Relaxed structures from a DFT study of the reaction O-H* + ZrCp(NMe2)3 → O-Zr(C5H5)(NMe2)2* + HNMe2 (first ligand exchange) on hydroxylated anatase TiO2(001), with 4.7 terminal OH per nm²

They can include metastable forms and reference structures, such as a clean host or a free molecule. Learned potentials proposed many of the starting structures, and made any amorphous part.

A slab (C11H35N3O78Ti36Zr), relaxed in r2SCAN+rVV10 with the first 63 atoms held:
164
Lattice="11.3252 0 0 0 11.3252 0 0 0 32.5" pbc="T T F"
H 8.209 0.358 6
H 1.219 0.565 6.51
H 5.074 3.08 6.616
O 7.602 0.597 6.709
H 11.316 2.146 6.725
O 0.296 0.587 6.818
O 3.492 0.589 6.821
H 3.692 1.567 6.768
H 7.426 2.144 6.76
O 11.254 3.138 6.787
O 4.137 3.077 6.883
O 7.269 3.125 6.881
O 0.017 5.879 7.621
O 3.733 5.895 7.627
O 7.56 5.909 7.598
O 11.28 9.149 7.622
O 3.805 9.166 7.598
O 7.571 9.197 7.658
Ti 11.31 4.165 8.206
Ti 3.755 10.856 8.22
Ti 7.536 10.867 8.233
Ti 3.772 4.221 8.28
Ti 7.527 4.213 8.252
Ti 11.322 10.812 8.269
Ti -0.001 7.499 8.414
Ti 3.772 7.538 8.405
Ti 7.549 7.511 8.417
O 5.666 11.151 8.643
O 1.909 3.917 8.657
O 9.411 4.004 8.693
O 9.453 11.131 8.65
O 5.644 4.198 8.778
O 5.663 7.532 8.775
O 9.434 7.519 8.785
O 1.884 7.566 8.78
O 1.871 10.9 8.752
O 3.765 3.738 10.233
O 7.541 3.722 10.218
O 11.323 3.737 10.187
O 7.551 11.246 10.197
O 11.315 11.25 10.237
O 3.781 11.277 10.204
O 3.774 7.502 10.328
O 7.546 7.479 10.333
O 11.324 7.494 10.337
Ti 1.874 3.714 10.639
Ti 9.431 3.734 10.633
Ti 5.655 11.305 10.639
Ti 9.438 11.298 10.65
Ti 5.659 3.75 10.664
Ti 1.887 7.501 10.727
Ti 5.658 7.518 10.728
Ti 9.437 7.509 10.728
Ti 1.89 11.271 10.658
O 1.876 1.839 11.058
O 5.665 1.846 11.06
O 9.434 1.844 11.06
O 1.883 5.615 11.093
O 5.657 5.631 11.125
O 9.435 5.617 11.103
O 1.894 9.389 11.119
O 5.66 9.404 11.093
O 9.427 9.398 11.096
O 5.623 11.281 12.591
O 9.467 11.298 12.634
O 1.886 3.725 12.674
O 5.676 3.724 12.692
O 9.41 3.727 12.68
O 1.878 7.514 12.66
O 5.666 7.516 12.706
O 9.426 7.51 12.692
O 1.886 11.292 12.655
Ti 1.874 9.413 13.045
Ti 5.647 9.407 13.031
Ti 9.451 9.418 13.032
Ti 5.642 1.82 13.062
Ti 1.883 1.859 13.107
Ti 9.459 1.866 13.096
Ti 1.856 5.616 13.094
Ti 5.666 5.58 13.125
Ti 9.441 5.601 13.133
O 3.767 9.412 13.445
O 11.324 9.393 13.443
O 7.545 9.472 13.417
O 7.551 1.805 13.483
O 3.773 1.864 13.516
O 3.786 5.616 13.544
O 11.313 5.564 13.526
O 0 1.844 13.558
O 7.528 5.634 13.591
O 5.663 1.323 14.93
O 1.894 6.139 14.957
O 1.883 9.384 15.005
O 9.424 9.424 14.977
O 5.664 9.462 14.982
O 1.917 1.626 15.065
O 9.406 1.675 15.073
O 9.42 5.874 15.085
O 5.643 5.724 15.174
Ti 7.547 9.458 15.322
Ti 7.538 1.412 15.407
Ti 3.767 9.413 15.366
Ti 11.321 9.415 15.389
Ti 0.008 1.44 15.55
Ti 3.796 1.382 15.483
Ti 0.021 6.104 15.539
Ti 3.748 6.089 15.47
Ti 7.548 6.068 15.555
O 3.851 7.76 16.142
O 7.52 7.763 16.084
O 11.249 7.836 16.243
O 3.745 11.034 16.182
O 7.589 11.075 16.153
O 11.302 11.063 16.174
O 7.107 2.747 16.608
O 4.167 2.542 16.798
H 6.142 2.761 16.791
O 3.264 4.929 16.829
O 0.261 5.021 16.814
O 0.029 2.521 16.925
H 0.111 3.541 16.924
H 3.781 3.468 16.859
H 2.298 4.91 17
H 7.583 4.225 17.095
O 7.722 5.209 17.208
H 9.403 6.878 17.736
H 5.531 7.088 17.956
H 9.137 2.647 18.136
H 9.724 9.156 18.188
H 8.011 8.7 18.344
H 4.863 4.586 18.656
N 9.371 7.128 18.724
H 0.117 7.586 18.666
C 9.006 8.56 18.76
H 7.058 1.619 18.913
H 9.697 4.137 18.869
C 5.606 6.66 18.945
C 9.137 3.204 19.078
H 11.062 5.924 19.13
C 10.752 6.961 19.236
C 5.251 5.346 19.316
N 7.795 3.48 19.553
Zr 7.768 5.495 19.616
C 7.029 2.283 19.787
H 9.743 2.653 19.809
H 9.016 8.911 19.791
H 5.988 2.526 19.993
C 6.089 7.323 20.103
H 6.429 8.347 20.153
H 10.777 7.238 20.285
H 7.429 1.718 20.643
C 5.513 5.197 20.7
C 6.015 6.422 21.188
H 5.355 4.305 21.287
N 8.9 5.598 21.366
H 8.725 7.694 21.531
H 9.134 3.536 21.705
C 9.063 6.828 22.106
C 9.306 4.488 22.203
H 6.313 6.623 22.204
H 10.114 7.005 22.385
H 10.374 4.552 22.465
H 8.489 6.818 23.048
H 8.746 4.476 23.153

A slab (C11H35N3O78Ti36Zr), relaxed in r2SCAN+rVV10 with the first 63 atoms held:
164
Lattice="11.3252 0 0 0 11.3252 0 0 0 32.5" pbc="T T F"
H 8.209 0.358 6
H 1.219 0.565 6.51
H 5.074 3.08 6.616
O 7.602 0.597 6.709
H 11.316 2.146 6.725
O 0.296 0.587 6.818
O 3.492 0.589 6.821
H 3.692 1.567 6.768
H 7.426 2.144 6.76
O 11.254 3.138 6.787
O 4.137 3.077 6.883
O 7.269 3.125 6.881
O 0.017 5.879 7.621
O 3.733 5.895 7.627
O 7.56 5.909 7.598
O 11.28 9.149 7.622
O 3.805 9.166 7.598
O 7.571 9.197 7.658
Ti 11.31 4.165 8.206
Ti 3.755 10.856 8.22
Ti 7.536 10.867 8.233
Ti 3.772 4.221 8.28
Ti 7.527 4.213 8.252
Ti 11.322 10.812 8.269
Ti -0.001 7.499 8.414
Ti 3.772 7.538 8.405
Ti 7.549 7.511 8.417
O 5.666 11.151 8.643
O 1.909 3.917 8.657
O 9.411 4.004 8.693
O 9.453 11.131 8.65
O 5.644 4.198 8.778
O 5.663 7.532 8.775
O 9.434 7.519 8.785
O 1.884 7.566 8.78
O 1.871 10.9 8.752
O 3.765 3.738 10.233
O 7.541 3.722 10.218
O 11.323 3.737 10.187
O 7.551 11.246 10.197
O 11.315 11.25 10.237
O 3.781 11.277 10.204
O 3.774 7.502 10.328
O 7.546 7.479 10.333
O 11.324 7.494 10.337
Ti 1.874 3.714 10.639
Ti 9.431 3.734 10.633
Ti 5.655 11.305 10.639
Ti 9.438 11.298 10.65
Ti 5.659 3.75 10.664
Ti 1.887 7.501 10.727
Ti 5.658 7.518 10.728
Ti 9.437 7.509 10.728
Ti 1.89 11.271 10.658
O 1.876 1.839 11.058
O 5.665 1.846 11.06
O 9.434 1.844 11.06
O 1.883 5.615 11.093
O 5.657 5.631 11.125
O 9.435 5.617 11.103
O 1.894 9.389 11.119
O 5.66 9.404 11.093
O 9.427 9.398 11.096
O 5.642 11.299 12.634
O 9.417 11.28 12.601
O 1.888 3.727 12.67
O 5.638 3.727 12.692
O 9.436 3.719 12.686
O 1.843 7.514 12.658
O 5.692 7.517 12.695
O 9.431 7.507 12.693
O 1.905 11.296 12.668
Ti 1.868 9.418 13.036
Ti 5.68 9.417 13.033
Ti 9.423 9.402 13.035
Ti 5.665 1.845 13.126
Ti 9.402 1.825 13.083
Ti 1.89 1.873 13.11
Ti 1.862 5.622 13.079
Ti 5.679 5.592 13.112
Ti 9.43 5.577 13.12
O 3.771 9.356 13.412
O 7.549 9.436 13.442
O 11.314 9.43 13.438
O 0.009 1.819 13.52
O 7.535 1.873 13.517
O 3.772 5.644 13.5
O 11.316 5.593 13.533
O 3.753 1.832 13.582
O 7.546 5.614 13.573
O 9.445 1.331 14.945
O 1.884 6.095 14.958
O 1.883 9.34 14.984
O 5.652 9.434 14.982
O 9.437 9.412 14.992
O 5.645 1.592 15.075
O 1.862 1.784 15.146
O 5.625 5.77 15.101
O 9.458 5.829 15.087
Ti 3.77 9.362 15.306
Ti 3.765 6.063 15.423
Ti 7.551 9.391 15.39
Ti 11.316 9.398 15.365
Ti 7.568 1.359 15.54
Ti 11.301 1.388 15.458
Ti 0.01 6.093 15.496
Ti 3.77 1.426 15.553
Ti 7.553 6.03 15.558
O 3.698 11.061 16.034
O 3.826 7.73 16.117
O 0.081 11.049 16.148
O 7.516 7.733 16.162
O 11.296 7.774 16.176
O 7.532 10.962 16.249
O 3.331 4.795 16.717
O 7.808 2.467 16.797
O 10.821 2.553 16.812
H 2.358 4.8 16.84
O 0.353 4.957 16.839
H 7.689 3.936 16.897
H 11.311 4.023 16.883
O 7.56 4.952 16.949
H 9.856 2.565 16.986
H 3.751 3.291 17.077
O 3.921 2.312 17.204
H 5.516 10.647 17.61
H 5.843 3.346 18.096
H 3.464 9.401 18.09
H 1.576 3.514 18.332
H 1.102 0.887 18.49
H 5.966 0.681 18.608
C 5.451 11.026 18.633
H 4.346 5.048 18.824
H 6.046 5.55 18.916
N 5.718 3.459 19.104
C 3.355 9.916 19.054
N 4.076 11.158 19.072
C 1.733 2.896 19.199
H 2.293 10.079 19.228
C 1.467 1.516 19.289
H 7.77 3.963 19.26
C 5.297 4.863 19.319
H 6.054 10.388 19.294
H 7.402 2.241 19.498
Zr 3.996 1.77 19.582
C 7.06 3.254 19.694
H 3.733 9.22 19.818
H 5.191 5.042 20.39
C 2.223 3.335 20.454
C 1.778 1.1 20.607
H 2.504 4.348 20.705
H 7.005 3.408 20.767
H 1.694 0.098 20.998
N 5.095 1.474 21.338
C 2.229 2.224 21.329
H 5.216 10.701 21.286
H 4.983 3.506 21.898
C 5.352 0.203 21.979
C 5.247 2.529 22.313
H 6.377 0.153 22.378
H 2.542 2.227 22.361
H 6.279 2.598 22.69
H 4.673 0.036 22.834
H 4.604 2.368 23.196

A slab (C11H35N3O78Ti36Zr), relaxed in r2SCAN+rVV10 with the first 63 atoms held:
164
Lattice="11.3252 0 0 0 11.3252 0 0 0 32.5" pbc="T T F"
H 8.209 0.358 6
H 1.219 0.565 6.51
H 5.074 3.08 6.616
O 7.602 0.597 6.709
H 11.316 2.146 6.725
O 0.296 0.587 6.818
O 3.492 0.589 6.821
H 3.692 1.567 6.768
H 7.426 2.144 6.76
O 11.254 3.138 6.787
O 4.137 3.077 6.883
O 7.269 3.125 6.881
O 0.017 5.879 7.621
O 3.733 5.895 7.627
O 7.56 5.909 7.598
O 11.28 9.149 7.622
O 3.805 9.166 7.598
O 7.571 9.197 7.658
Ti 11.31 4.165 8.206
Ti 3.755 10.856 8.22
Ti 7.536 10.867 8.233
Ti 3.772 4.221 8.28
Ti 7.527 4.213 8.252
Ti 11.322 10.812 8.269
Ti -0.001 7.499 8.414
Ti 3.772 7.538 8.405
Ti 7.549 7.511 8.417
O 5.666 11.151 8.643
O 1.909 3.917 8.657
O 9.411 4.004 8.693
O 9.453 11.131 8.65
O 5.644 4.198 8.778
O 5.663 7.532 8.775
O 9.434 7.519 8.785
O 1.884 7.566 8.78
O 1.871 10.9 8.752
O 3.765 3.738 10.233
O 7.541 3.722 10.218
O 11.323 3.737 10.187
O 7.551 11.246 10.197
O 11.315 11.25 10.237
O 3.781 11.277 10.204
O 3.774 7.502 10.328
O 7.546 7.479 10.333
O 11.324 7.494 10.337
Ti 1.874 3.714 10.639
Ti 9.431 3.734 10.633
Ti 5.655 11.305 10.639
Ti 9.438 11.298 10.65
Ti 5.659 3.75 10.664
Ti 1.887 7.501 10.727
Ti 5.658 7.518 10.728
Ti 9.437 7.509 10.728
Ti 1.89 11.271 10.658
O 1.876 1.839 11.058
O 5.665 1.846 11.06
O 9.434 1.844 11.06
O 1.883 5.615 11.093
O 5.657 5.631 11.125
O 9.435 5.617 11.103
O 1.894 9.389 11.119
O 5.66 9.404 11.093
O 9.427 9.398 11.096
O 5.633 11.287 12.599
O 9.452 11.299 12.637
O 1.868 3.725 12.676
O 5.671 3.724 12.694
O 9.426 3.726 12.678
O 1.88 7.511 12.672
O 5.674 7.518 12.708
O 9.41 7.508 12.696
O 1.889 11.291 12.656
Ti 1.888 9.41 13.033
Ti 5.655 9.41 13.026
Ti 9.428 9.415 13.022
Ti 5.648 1.825 13.069
Ti 1.891 1.857 13.097
Ti 9.443 1.865 13.085
Ti 1.87 5.611 13.092
Ti 5.674 5.585 13.122
Ti 9.413 5.598 13.123
O 3.77 9.41 13.438
O 11.321 9.388 13.424
O 7.543 9.465 13.424
O 7.558 1.814 13.502
O 11.321 1.814 13.546
O 3.768 1.856 13.524
O 3.78 5.631 13.53
O 11.303 5.606 13.542
O 7.534 5.623 13.591
O 5.665 1.382 14.955
O 1.881 6.02 14.987
O 1.879 9.396 14.997
O 9.432 9.429 14.975
O 5.661 9.489 14.985
O 1.894 1.663 15.074
O 9.428 1.724 15.095
O 9.429 5.794 15.102
O 5.637 5.716 15.154
Ti 11.32 9.389 15.328
Ti 7.546 9.454 15.335
Ti 7.544 1.426 15.444
Ti 3.773 9.419 15.353
Ti 0.004 1.416 15.504
Ti 3.794 1.393 15.495
Ti 3.767 6.076 15.464
Ti 11.321 6.061 15.502
Ti 7.549 6.053 15.59
O 7.494 7.763 16.046
O 3.829 7.755 16.104
O 11.282 7.765 16.115
O 7.599 11.088 16.147
O 11.319 11.081 16.095
O 3.724 11.042 16.169
O 7.136 2.683 16.721
O 4.096 2.497 16.863
H 3.808 3.459 16.91
O 3.359 4.935 16.866
O 0.25 5.006 16.915
O 0.05 2.448 17.041
H 6.186 2.677 16.954
H 0.131 4.022 17.027
H 2.414 4.956 17.106
H 7.527 4.247 17.215
O 7.611 5.234 17.22
H 9.378 8.909 17.788
H 0.242 2.031 17.887
H 5.494 7.29 18.028
H 9.229 2.714 18.373
H 11.087 7.366 18.474
H 7.747 8.799 18.471
H 4.861 4.785 18.744
C 8.804 8.651 18.695
H 9.776 4.292 18.926
C 5.545 6.882 19.027
N 9.073 7.302 19.122
H 7.171 1.79 19.162
C 9.226 3.391 19.24
C 5.209 5.561 19.407
C 10.494 7.147 19.37
H 9.098 9.389 19.463
N 7.879 3.713 19.651
Zr 7.719 5.778 19.744
H 10.733 6.137 19.703
C 7.123 2.53 19.974
H 9.813 2.921 20.048
H 6.075 2.774 20.146
C 5.973 7.571 20.188
H 10.833 7.836 20.162
H 6.302 8.598 20.238
C 5.427 5.438 20.798
H 7.507 2.031 20.88
C 5.897 6.679 21.28
H 5.284 4.547 21.392
N 8.737 5.762 21.606
H 8.929 7.851 21.632
H 8.61 3.712 22.017
H 6.168 6.901 22.301
C 9.063 6.99 22.289
C 8.825 4.652 22.521
H 10.106 6.991 22.642
H 9.827 4.585 22.973
H 8.432 7.138 23.183
H 8.116 4.759 23.362

A slab (C11H35N3O78Ti36Zr), relaxed in r2SCAN+rVV10 with the first 63 atoms held:
164
Lattice="11.3252 0 0 0 11.3252 0 0 0 32.5" pbc="T T F"
H 8.209 0.358 6
H 1.219 0.565 6.51
H 5.074 3.08 6.616
O 7.602 0.597 6.709
H 11.316 2.146 6.725
O 0.296 0.587 6.818
O 3.492 0.589 6.821
H 3.692 1.567 6.768
H 7.426 2.144 6.76
O 11.254 3.138 6.787
O 4.137 3.077 6.883
O 7.269 3.125 6.881
O 0.017 5.879 7.621
O 3.733 5.895 7.627
O 7.56 5.909 7.598
O 11.28 9.149 7.622
O 3.805 9.166 7.598
O 7.571 9.197 7.658
Ti 11.31 4.165 8.206
Ti 3.755 10.856 8.22
Ti 7.536 10.867 8.233
Ti 3.772 4.221 8.28
Ti 7.527 4.213 8.252
Ti 11.322 10.812 8.269
Ti -0.001 7.499 8.414
Ti 3.772 7.538 8.405
Ti 7.549 7.511 8.417
O 5.666 11.151 8.643
O 1.909 3.917 8.657
O 9.411 4.004 8.693
O 9.453 11.131 8.65
O 5.644 4.198 8.778
O 5.663 7.532 8.775
O 9.434 7.519 8.785
O 1.884 7.566 8.78
O 1.871 10.9 8.752
O 3.765 3.738 10.233
O 7.541 3.722 10.218
O 11.323 3.737 10.187
O 7.551 11.246 10.197
O 11.315 11.25 10.237
O 3.781 11.277 10.204
O 3.774 7.502 10.328
O 7.546 7.479 10.333
O 11.324 7.494 10.337
Ti 1.874 3.714 10.639
Ti 9.431 3.734 10.633
Ti 5.655 11.305 10.639
Ti 9.438 11.298 10.65
Ti 5.659 3.75 10.664
Ti 1.887 7.501 10.727
Ti 5.658 7.518 10.728
Ti 9.437 7.509 10.728
Ti 1.89 11.271 10.658
O 1.876 1.839 11.058
O 5.665 1.846 11.06
O 9.434 1.844 11.06
O 1.883 5.615 11.093
O 5.657 5.631 11.125
O 9.435 5.617 11.103
O 1.894 9.389 11.119
O 5.66 9.404 11.093
O 9.427 9.398 11.096
O 5.634 11.289 12.603
O 9.451 11.3 12.64
O 1.866 3.724 12.679
O 5.676 3.724 12.695
O 9.423 3.728 12.677
O 1.882 7.509 12.674
O 5.673 7.517 12.709
O 9.41 7.508 12.697
O 1.893 11.29 12.656
Ti 1.89 9.407 13.029
Ti 5.653 9.412 13.021
Ti 9.432 9.415 13.017
Ti 5.646 1.827 13.067
Ti 1.892 1.853 13.089
Ti 9.444 1.867 13.074
Ti 1.867 5.609 13.088
Ti 5.672 5.587 13.114
Ti 9.414 5.6 13.116
O 3.772 9.411 13.437
O 11.322 9.392 13.42
O 7.544 9.466 13.42
O 7.562 1.806 13.51
O 11.317 1.807 13.538
O 3.768 1.853 13.525
O 3.783 5.632 13.532
O 11.3 5.61 13.545
O 7.532 5.634 13.596
O 5.665 1.406 14.967
O 1.88 6.01 14.992
O 1.882 9.383 14.998
O 9.431 9.416 14.978
O 5.663 9.486 14.988
O 1.89 1.648 15.073
O 9.435 1.757 15.117
O 9.424 5.79 15.108
O 5.64 5.706 15.166
Ti 3.773 9.413 15.347
Ti 11.323 9.386 15.321
Ti 7.547 9.456 15.32
Ti 7.546 1.435 15.44
Ti 3.791 1.387 15.489
Ti 11.321 1.411 15.486
Ti 3.768 6.072 15.458
Ti 11.319 6.062 15.5
Ti 7.55 6.056 15.577
O 7.495 7.758 16.043
O 3.836 7.749 16.103
O 11.281 7.761 16.12
O 7.606 11.093 16.132
O 11.319 11.069 16.084
O 3.726 11.038 16.165
O 7.138 2.695 16.729
O 4.045 2.484 16.88
H 6.186 2.682 16.948
H 3.783 3.454 16.906
O 3.357 4.938 16.873
O 0.236 5.008 16.923
O 0.109 2.444 17.035
H 0.132 4.017 16.989
H 2.406 4.966 17.088
H 7.516 4.233 17.17
O 7.619 5.222 17.232
H 0.799 2.168 17.65
H 9.468 8.883 17.811
H 5.45 7.18 17.989
H 9.278 2.77 18.27
H 7.826 8.709 18.449
H 11.193 7.357 18.464
H 4.866 4.671 18.733
C 8.88 8.577 18.692
H 9.758 4.36 18.827
C 5.541 6.775 18.987
N 9.174 7.214 19.063
H 7.281 1.722 19.153
C 9.27 3.423 19.15
C 10.59 7.083 19.337
C 5.228 5.452 19.383
H 9.142 9.284 19.498
N 7.927 3.664 19.629
Zr 7.741 5.702 19.598
H 10.85 6.064 19.627
H 9.925 2.977 19.917
C 7.242 2.447 19.977
C 5.997 7.474 20.131
H 6.195 2.646 20.203
H 10.893 7.748 20.163
H 6.31 8.507 20.166
C 5.488 5.337 20.766
H 7.694 1.96 20.856
C 5.96 6.585 21.227
H 5.372 4.449 21.367
N 8.779 5.78 21.51
H 8.716 7.873 21.582
H 8.921 3.725 21.862
H 6.259 6.813 22.238
C 9.066 7.025 22.171
C 9.201 4.67 22.321
H 10.148 7.155 22.335
H 10.292 4.675 22.48
H 8.595 7.068 23.167
H 8.747 4.717 23.326

A slab (C9H28N2O78Ti36Zr), relaxed in r2SCAN+rVV10 with the first 63 atoms held:
154
Lattice="11.3252 0 0 0 11.3252 0 0 0 32.5" pbc="T T F"
H 8.209 0.358 6
H 1.219 0.565 6.51
H 5.074 3.08 6.616
O 7.602 0.597 6.709
H 11.316 2.146 6.725
O 0.296 0.587 6.818
O 3.492 0.589 6.821
H 3.692 1.567 6.768
H 7.426 2.144 6.76
O 11.254 3.138 6.787
O 4.137 3.077 6.883
O 7.269 3.125 6.881
O 0.017 5.879 7.621
O 3.733 5.895 7.627
O 7.56 5.909 7.598
O 11.28 9.149 7.622
O 3.805 9.166 7.598
O 7.571 9.197 7.658
Ti 11.31 4.165 8.206
Ti 3.755 10.856 8.22
Ti 7.536 10.867 8.233
Ti 3.772 4.221 8.28
Ti 7.527 4.213 8.252
Ti 11.322 10.812 8.269
Ti -0.001 7.499 8.414
Ti 3.772 7.538 8.405
Ti 7.549 7.511 8.417
O 5.666 11.151 8.643
O 1.909 3.917 8.657
O 9.411 4.004 8.693
O 9.453 11.131 8.65
O 5.644 4.198 8.778
O 5.663 7.532 8.775
O 9.434 7.519 8.785
O 1.884 7.566 8.78
O 1.871 10.9 8.752
O 3.765 3.738 10.233
O 7.541 3.722 10.218
O 11.323 3.737 10.187
O 7.551 11.246 10.197
O 11.315 11.25 10.237
O 3.781 11.277 10.204
O 3.774 7.502 10.328
O 7.546 7.479 10.333
O 11.324 7.494 10.337
Ti 1.874 3.714 10.639
Ti 9.431 3.734 10.633
Ti 5.655 11.305 10.639
Ti 9.438 11.298 10.65
Ti 5.659 3.75 10.664
Ti 1.887 7.501 10.727
Ti 5.658 7.518 10.728
Ti 9.437 7.509 10.728
Ti 1.89 11.271 10.658
O 1.876 1.839 11.058
O 5.665 1.846 11.06
O 9.434 1.844 11.06
O 1.883 5.615 11.093
O 5.657 5.631 11.125
O 9.435 5.617 11.103
O 1.894 9.389 11.119
O 5.66 9.404 11.093
O 9.427 9.398 11.096
O 1.881 11.288 12.643
O 5.648 11.291 12.615
O 9.454 11.294 12.631
O 1.886 3.727 12.677
O 5.674 3.728 12.689
O 9.406 3.729 12.68
O 1.866 7.511 12.673
O 5.657 7.517 12.699
O 9.439 7.505 12.694
Ti 1.872 9.411 13.043
Ti 5.653 9.416 13.027
Ti 9.452 9.413 13.031
Ti 1.873 1.848 13.099
Ti 5.659 1.841 13.077
Ti 9.46 1.86 13.089
Ti 1.867 5.607 13.097
Ti 5.663 5.596 13.12
Ti 9.417 5.595 13.135
O -0.001 9.428 13.446
O 3.766 9.423 13.432
O 7.55 9.424 13.408
O 3.783 1.841 13.512
O 7.556 1.793 13.499
O 11.317 1.863 13.523
O 3.774 5.635 13.533
O 7.529 5.632 13.576
O 11.306 5.599 13.557
O 1.908 1.544 15.023
O 5.688 1.535 15.008
O 1.89 6.025 14.995
O 1.886 9.395 15.003
O 5.664 9.442 14.969
O 9.429 9.389 14.977
O 9.403 1.622 15.072
O 5.624 5.741 15.137
O 9.42 5.807 15.114
Ti 3.77 9.422 15.349
Ti 7.549 9.39 15.315
Ti 7.567 1.371 15.438
Ti 11.321 9.407 15.391
Ti 0.016 1.402 15.541
Ti 3.779 1.393 15.472
Ti 0.004 6.072 15.526
Ti 3.759 6.096 15.484
Ti 7.527 6.035 15.583
O 3.827 7.765 16.125
O 7.512 7.755 16.105
O 7.576 11.043 16.116
O 11.294 7.76 16.181
O 3.792 11.041 16.162
O 11.292 10.999 16.224
O 0.013 2.512 16.818
O 3.918 2.527 16.829
H 6.352 2.682 16.929
H 3.7 3.507 16.889
H 0.194 3.952 16.874
O 0.272 4.98 16.902
O 3.371 5.005 16.944
O 7.309 2.499 16.959
H 2.415 5.004 17.143
O 7.522 5.128 17.11
H 9.345 6.568 17.738
H 10.036 2.485 17.948
H 8.354 0.724 18.319
H 10.055 0.335 18.641
H 4.961 2.662 18.626
Zr 7.892 4.018 18.71
C 9.659 6.591 18.775
H 10.754 6.617 18.794
N 9.561 2.382 18.87
C 9.205 0.948 18.957
H 9.29 7.528 19.219
H 5.079 5.258 19.257
C 5.593 3.098 19.386
N 9.144 5.449 19.521
H 11.058 3.655 19.627
H 0.128 1.923 19.701
C 5.652 4.47 19.725
C 10.658 2.663 19.823
H 8.956 0.704 19.99
H 6.694 1.343 20.172
C 6.51 2.405 20.201
H 10.281 2.619 20.845
C 6.592 4.617 20.775
C 9.576 5.593 20.898
H 10.672 5.645 20.96
C 7.121 3.339 21.068
H 6.861 5.545 21.255
H 9.191 6.526 21.336
H 9.251 4.764 21.523
H 7.859 3.11 21.823

A slab (C9H28N2O78Ti36Zr), relaxed in r2SCAN+rVV10 with the first 63 atoms held:
154
Lattice="11.3252 0 0 0 11.3252 0 0 0 32.5" pbc="T T F"
H 8.209 0.358 6
H 1.219 0.565 6.51
H 5.074 3.08 6.616
O 7.602 0.597 6.709
H 11.316 2.146 6.725
O 0.296 0.587 6.818
O 3.492 0.589 6.821
H 3.692 1.567 6.768
H 7.426 2.144 6.76
O 11.254 3.138 6.787
O 4.137 3.077 6.883
O 7.269 3.125 6.881
O 0.017 5.879 7.621
O 3.733 5.895 7.627
O 7.56 5.909 7.598
O 11.28 9.149 7.622
O 3.805 9.166 7.598
O 7.571 9.197 7.658
Ti 11.31 4.165 8.206
Ti 3.755 10.856 8.22
Ti 7.536 10.867 8.233
Ti 3.772 4.221 8.28
Ti 7.527 4.213 8.252
Ti 11.322 10.812 8.269
Ti -0.001 7.499 8.414
Ti 3.772 7.538 8.405
Ti 7.549 7.511 8.417
O 5.666 11.151 8.643
O 1.909 3.917 8.657
O 9.411 4.004 8.693
O 9.453 11.131 8.65
O 5.644 4.198 8.778
O 5.663 7.532 8.775
O 9.434 7.519 8.785
O 1.884 7.566 8.78
O 1.871 10.9 8.752
O 3.765 3.738 10.233
O 7.541 3.722 10.218
O 11.323 3.737 10.187
O 7.551 11.246 10.197
O 11.315 11.25 10.237
O 3.781 11.277 10.204
O 3.774 7.502 10.328
O 7.546 7.479 10.333
O 11.324 7.494 10.337
Ti 1.874 3.714 10.639
Ti 9.431 3.734 10.633
Ti 5.655 11.305 10.639
Ti 9.438 11.298 10.65
Ti 5.659 3.75 10.664
Ti 1.887 7.501 10.727
Ti 5.658 7.518 10.728
Ti 9.437 7.509 10.728
Ti 1.89 11.271 10.658
O 1.876 1.839 11.058
O 5.665 1.846 11.06
O 9.434 1.844 11.06
O 1.883 5.615 11.093
O 5.657 5.631 11.125
O 9.435 5.617 11.103
O 1.894 9.389 11.119
O 5.66 9.404 11.093
O 9.427 9.398 11.096
O 5.656 11.285 12.608
O 9.422 11.3 12.646
O 1.867 3.718 12.673
O 5.662 3.724 12.691
O 9.443 3.726 12.679
O 1.887 7.499 12.689
O 5.648 7.514 12.696
O 9.451 7.522 12.661
O 1.902 11.291 12.656
Ti 1.896 9.407 13.042
Ti 5.655 9.408 13.031
Ti 9.44 9.422 13.027
Ti 5.644 1.829 13.086
Ti 1.898 1.85 13.118
Ti 9.424 1.874 13.111
Ti 1.879 5.593 13.117
Ti 5.648 5.586 13.117
Ti 9.449 5.616 13.087
O 0.002 9.399 13.427
O 3.776 9.395 13.438
O 7.549 9.387 13.422
O 7.551 1.845 13.541
O 3.767 1.863 13.528
O 7.545 5.627 13.512
O 11.322 5.594 13.535
O 11.314 1.796 13.556
O 3.773 5.608 13.569
O 5.66 1.41 14.969
O 9.431 6.072 14.971
O 1.886 9.41 14.992
O 9.44 9.39 14.977
O 5.666 9.451 14.982
O 1.888 1.666 15.098
O 9.419 1.771 15.116
O 5.69 5.777 15.106
O 1.86 5.868 15.063
Ti 0.001 9.4 15.343
Ti 7.548 9.396 15.334
Ti 7.556 6.079 15.447
Ti 3.778 9.379 15.366
Ti 3.796 1.38 15.542
Ti 7.519 1.419 15.511
Ti 11.309 1.432 15.513
Ti 3.759 6.027 15.538
Ti 11.306 6.096 15.504
O 3.796 7.737 16.141
O 7.513 7.751 16.116
O 7.627 11.067 16.077
O 11.309 11.087 16.102
O 0.017 7.791 16.158
O 3.747 11.011 16.166
O 7.945 4.862 16.787
O 3.711 4.938 16.918
O 11.03 5.01 16.878
O 4.132 2.369 16.964
O 7.101 2.428 16.999
O 0.013 2.49 17.041
H 7.365 3.393 16.98
H 3.845 3.952 16.961
H 11.196 4.026 16.989
H 8.896 4.849 17.004
H 0.606 2.234 17.76
H 2.257 1.288 17.872
H 6.702 9.626 18.044
H 5.971 5.064 18.352
H 5.066 10.135 18.514
H 8.573 11.035 18.478
Zr 5.355 1.891 18.662
H 1.971 11.077 18.689
C 2.33 0.782 18.833
C 6.117 10.181 18.796
N 6.569 0.227 18.895
C 7.981 0.258 19.224
C 5.887 4.374 19.176
N 3.689 0.815 19.306
H 8.359 1.28 19.254
H 7.973 3.641 19.431
H 1.634 1.262 19.547
H 3.719 4.453 19.645
C 6.94 3.62 19.745
H 6.251 9.637 19.744
C 4.699 4.057 19.867
H 8.174 11.114 20.201
H 3.464 10.397 20.479
C 3.772 0.123 20.579
C 6.4 2.829 20.785
C 5.013 3.101 20.86
H 4.793 0.129 20.966
H 3.117 0.581 21.338
H 6.947 2.137 21.408
H 4.316 2.653 21.551
